Calculated properties

According to DFT-PBEsol, a (10-10) slab of Pb6 S1 Te5 [P-3m1] (3.9 Å thick) has an E_vac − E_VBM of 4.47 eV. According to DFT-PBEsol, a (010) slab of As1 Rh1 S1 [Pca21] (17.3 Å thick) has an E_vac − E_VBM of 4.89 eV. According to DFT-r2SCAN, a sheet of CdMn2Br6 has an E_vac − E_VBM of 6.51 eV. At the DFT-r2SCAN level, a (110)-oriented film of Br6 Cs2 Na1 Ti1 (thickness ≈ 8 Å, Cl substituted for the outermost Br) shows an E_vac − E_VBM of 4.71 eV.